Simulation summary

crystal & symmetry & system & method & result \\
\hline
CuSn4 & #68 & - & PBEsol & lattice constant a 6.290 Å; lattice constant c 6.280 Å \\
ordered AlP0.5As0.5 & #160 & -1.2% biaxial strain in the (0001) plane & GFN1-xTB (tight binding) & energy relative to the unstrained cell 2.941 meV/atom; mean in-plane stress, positive in tension -1.861 GPa \\